DFT results

At the DFT (r2SCAN) level, AgS<sub>4</sub>V<sub>2</sub> (I4<sub>1</sub>/amd) shows a mass per unit volume of 4.26 g/cm^3, an atomisation energy per atom of 4.33 eV atom⁻¹ and a density of states at the Fermi energy of 0.42 per eV per atom.

According to DFT (LDA), HfI<sub>6</sub>In<sub>2</sub> (P-31m) has a mass per unit volume of 5.63 g/cm^3.

At the r2SCAN+rVV10 level, CaLu<sub>2</sub>Te<sub>4</sub> (C2/m) shows a mass per unit volume of 6.46 g/cm^3 and an atomisation energy per atom of 4.71 eV atom⁻¹. When CaLu2Te4 (rhombohedral) is measured, the density is 6.42 g/cm³.

According to r2SCAN+U, erbium nickelate perovskite (P2<sub>1</sub>/c) has a mass per unit volume of 8.78 g/cm^3 and an energy above the lowest-energy combination of other phases of -21 meV per atom.

According to DFT (r2SCAN), PbY (I4<sub>1</sub>/amd) has a mass per unit volume of 8.46 g/cm^3, an energy above the lowest-energy combination of other phases of 34 meV per atom, an atomisation energy per atom of 4.13 eV atom⁻¹ and a density of states at the Fermi energy of 0.77 per eV per atom.

At the DFT (r2SCAN) level, Ba<sub>5</sub>BiGe<sub>2</sub> (I4/mcm) shows a mass per unit volume of 5.38 g/cm^3, an atomisation energy per atom of 3.36 eV atom⁻¹ and a density of states at the Fermi energy of 0.029 per eV per atom.

According to r2SCAN+U, CoFeF6 (Imma) has a mass per unit volume of 2.81 g/cm^3 and an energy above the lowest-energy combination of other phases of 32 meV per atom.

According to DFT (r2SCAN), Ba<sub>2</sub>NO<sub>3</sub>Ta (I4mm) has a mass per unit volume of 7.50 g/cm^3, an energy above the lowest-energy combination of other phases of 82 meV per atom and an atomisation energy per atom of 6.29 eV atom⁻¹.